Simulation summary

Li₄RaSb₂ (space group R3̄m) ((0001) biaxial strain, ε = +0.5%) was studied in revTPSS, where its energy relative to the unstrained cell equals 0.301 meV/atom and its mean in-plane stress, positive in tension equals 0.386 GPa. Within HSE12, AuSn₂ (space group I4/mcm) (remark: without LO-TO splitting) is found to have a highest zone-center phonon frequency of 130 cm-1.